Within rVV10, ordered Sn0.5Ge0.5S (No. 31) (at p = 2 GPa) is found to have a V/N of 22.8 Å3/atom. GeSi3 (Cm) (+1% uniaxial strain along [100]) was studied in SevenNet-l3i5 (machine-learned potential), where its V/N equals 21.3 Å3/atom.